{"formula": "Al2AgLi3Sr2Se8", "sg": "P2, monoclinic", "xc": "r2SCAN", "remark": "doubtful: it includes the strain energy of another functional's geometry", "excess enthalpy over a mechanical mixture of I222 SrAg2AlSe4 and I222 SrLi2AlSe4 [meV per atom]": -35.95}